First-principles data

[GGA-PBE] A15 V3Si in No. 223: ρ = 5.78 g cm⁻³, energy relative to competing phases = -74 meV per atom, cohesive energy (E_coh) = 5.64 eV per atom, electronic density of states at the Fermi level N(E_F) = 1.91 per eV per atom [measured: density 5.67 g/cm³ (X-ray)]
[GGA-PBE] tetragonal LaRhPd2 in No. 123: ρ = 10.18 g cm⁻³, energy relative to competing phases = 117 meV per atom, cohesive energy (E_coh) = 4.93 eV per atom, electronic density of states at the Fermi level N(E_F) = 0.98 per eV per atom